DFT results

We ran DD-PBE0 on Si self-diffusion along the Σ5 (210)[001] symmetric tilt grain boundary in diamond-cubic Si (with charge 0) (remark: not checked against measurements; not relaxed in its magnetic state) and found that its activation energy in the easiest direction minus the bulk value is -0.83 eV.
When Co diffusion along the Σ13 (431)[-111] symmetric tilt grain boundary in fcc Cu is calculated with DFT (PBEsol) (remark: the same calculation in r2SCAN missed its lab check; may depend on the cell's width), the activation energy in the easiest direction minus the bulk value is -0.85 eV and the effective boundary activation energy with segregation, Q_gb + E_seg, minus the bulk activation energy (lowest-Q direction) is -0.83 eV.
When intergranular diffusion of Zr along the Σ5 (210)[001] symmetrical tilt boundary in fcc Al is calculated with RPBE (remark: the same calculation in r2SCAN missed its lab check; may depend on the cell's width), the activation energy in the easiest direction minus the bulk value is -0.50 eV and the effective boundary activation energy with segregation, Q_gb + E_seg, minus the bulk activation energy (lowest-Q direction) is -0.83 eV.
When Re diffusion in the Σ9 symmetric tilt grain boundary of fcc Ir with (221) boundary plane and [1-10] tilt axis is calculated with DFT (PBEsol) (remark: the same calculation in r2SCAN missed its lab check; not relaxed in its magnetic state), the activation energy in the easiest direction minus the bulk value is -1.82 eV and the effective boundary activation energy with segregation, Q_gb + E_seg, minus the bulk activation energy (lowest-Q direction) is -1.96 eV.